Simulation summary

PBEsol run on AlBN2 in #8, under biaxial strain of +0.8% in the (100) plane finished: energy relative to the unstrained cell = 1.875 meV/atom, mean in-plane stress, positive in tension = 4.339 GPa